{"formula": "CaSn3Ta4O14 (calcium tin tantalum oxide)", "sg": "R-3m", "xc": "PBEsol", "remark": "doubtful: the cell and its end members may not have kept one structure", "energy of mixing ΔE_mix (reference states: Ca2Ta2O7 and Sn2Ta2O7, both in space group Fd-3m) [meV atom⁻¹]": -4.018}
{"formula": "CaSnTa2O7 (calcium tin tantalum oxide)", "sg": "Imma", "xc": "SevenNet-0 (machine-learned potential)", "remark": "doubtful: the cell and its end members may not have kept one structure", "energy of mixing ΔE_mix (reference states: Ca2Ta2O7 and Sn2Ta2O7, both in space group Fd-3m) [meV atom⁻¹]": -3.916}